ordered Zr0.75Ti0.25Sb0.5As0.5 (P3m1), neutral Sb on the Ti site (Sb_Ti), 32-atom cell, from the pure elements by HSE06 hybrid DFT (remark: doubtful: it includes the strain energy of another functional's geometry) → formation energy 3.62 eV
Ba2AuCuAs2 (P-6m2), (11-20) surface plane, 11.0 Å film by vdW-DF-C09 → ionization energy 3.11 eV
ZrCoSi (P4/nmm), (100) surface plane, 13.0 Å film by DFT-LDA → work function 4.13 eV
NbZn2Ga (P4/mmm), neutral vacancy on the Nb sublattice (V_Nb), 32-atom cell by GGA-PBEsol → density of states within about 0.4 eV of the Fermi level 0.236 states/eV per atom